Computed values

La2FeAlO6 (R-3, no. 148)
functional: r2SCAN+U
calculated energy gap: 2.67 eV

NaGdCu6O8 (Pm-3, no. 200), element: Cu
functional: harmonic phonons (r2SCAN+U, with PBEsol+U's Born charges)
RMS displacement of Cu along one axis at 0 K (r2SCAN+U): 0.0387 Å
RMS displacement of Cu along one axis at 298 K (r2SCAN+U): 0.07 Å